rev-vdW-DF2 gives MoSn3S7Te [P3m1] a formation energy of -0.4 eV/atom.
PET-OMat-S (machine-learned potential) predicts that La2Pt [Pnma] has a formation energy of -0.8 eV/atom.
PET-MAD-S 1.6 (machine-learned potential) predicts that TaNb2Si6 [I212121] (I212121 order with 33% unlike pairs) has a formation energy of -0.5 eV/atom.
rev-vdW-DF2 predicts that BaSrIr2O6 [P3m1] (remark: doubtful: it includes the strain energy of another functional's geometry) has a formation energy of -1.8 eV/atom.
GGA-PBEsol gives Y3Sc3AsTe5 [Cm] a formation energy of -1.3 eV/atom.
GGA-PBEsol gives Y3CuAg2Sn3 [P-62m] a formation energy of -0.6 eV/atom.
vdW-DF-cx predicts that VNi7 [Fm-3m] (remark: doubtful: it includes the strain energy of another functional's geometry) has a formation energy of -0.1 eV/atom.
r²SCAN predicts that CsRb2Ag3BiSb [R3m] has a formation energy of -0.4 eV/atom.
PET-OMat-S (machine-learned potential) predicts that Ca2HfSe4 [P21/m] has a formation energy of -1.6 eV/atom.
OFR2 predicts that Sc2ZrO [P63/mmc] has a formation energy of -1.5 eV/atom.
PET-MAD-S 1.6+D3(BJ) (machine-learned potential) predicts that C6Al2Cl10N2Te4 [P-1] has a formation energy of -0.6 eV/atom.
SevenNet-l3i5 (machine-learned potential) predicts that Ba7In3O2 [Cmmm] has a formation energy of -1.1 eV/atom.